Computed values

crystal; case; theory; remark; Ta–N distance (attacked atom to leaving atom) [Å]; distance from the molecule-derived Br to the attacked Ta site [Å]; distance between the attacking molecule's bromine and the transferring hydrogen [Å]; r(leaving N···transferred H) [Å]
non-crystalline Ta3N5; reaction Ta-N + HBr → Ta-Br + H-N of one molecule with one Ta-N bond, at one 1.94 Å bond picked for a low product, with the attacked Ta bonded to 5 N, and the leaving N to 3 Ta at angles of 100° and 102° to the bond, in the product; r²SCAN+rVV10; "a learned potential made the glass; other bonds change too; the molecule falls apart with no barrier; the attacked bond doesn't fully break"; 2.05; 3.09; 3.01; 1.02